Simulation summary

According to hybrid DFT (HSE06), a Mn_Sc center in ordered Sc₀.₁₂₅Al₀.₈₇₅N (space group #8) (chemically ordered alloy) has a d_min(Mn–N), q = -1 of 2.04 Å and a Mn off-site displacement, q = -1 of 0.07 Å.